First-principles data

We ran PET-OMAD-S (machine-learned potential) on the (100) surface of Cs5ClBr4 (space group I4/m) (11.3 Å film) and found that its surface formation energy is 0.1 J/m^2.
We ran optB86b-vdW on the (100) orthorhombic ZnCd4S3Se2 surface (space group #44) (4.1 Å film) (remark: doubtful: it includes the strain energy of another functional's geometry) and found that its surface formation energy is 0.4 J/m^2.
When the (110) tetragonal NiPtSi2 surface (space group #99) (9.2 Å film) is calculated with DFT (PBEsol), the surface formation energy is 0.9 J/m^2.
We ran WC on the (110) face of tetrataenite (FeNi) (7.0 Å film) (remark: doubtful: it includes the strain energy of another functional's geometry) and found that its surface formation energy is 2.8 J/m^2.
When the (11-20) A-type Y2O3 surface (space group #164) (3.7 Å film) is calculated with SevenNet-0 (machine-learned potential), the surface formation energy is 1.1 J/m^2. Experiment gives Y2O3 (cubic, Ia-3) a mean surface energy of 1.66 J/m² (surface enthalpy).
We ran DFT (PBEsol) on the (110) monoclinic MoWN surface (space group #10) (7.4 Å film) (remark: doubtful: it includes the strain energy of another functional's geometry) and found that its surface formation energy is 2.6 J/m^2.
When the (010) face of scotlandite (PbSO3) (10.6 Å film) is calculated with MACE-MPA-0 (machine-learned potential), the surface formation energy is 0.2 J/m^2.
When the (010) orthorhombic WNb surface (space group #65) (9.1 Å film) is calculated with PET-MAD-S 1.6 (machine-learned potential), the surface formation energy is 2.8 J/m^2.
When the (101) tetragonal NiCoSi4 surface (space group #123) (6.2 Å film) is calculated with DFT-LDA (remark: doubtful: it includes the strain energy of another functional's geometry), the surface formation energy is 1.6 J/m^2.
When the (11-20) rhombohedral ordered Ge0.5Si0.5C surface (space group #160) (4.8 Å film) is calculated with PET-OMAD-S (machine-learned potential), the surface formation energy is 2.0 J/m^2.
We ran DFT (PBE) on the (010) orthorhombic MoW2 surface (space group #69) (11.3 Å film) and found that its surface formation energy is 3.1 J/m^2.
When the (10-10) rhombohedral Nb2TaN3 surface (space group #155) (4.4 Å film) is calculated with DFT (PBE), the surface formation energy is 3.0 J/m^2.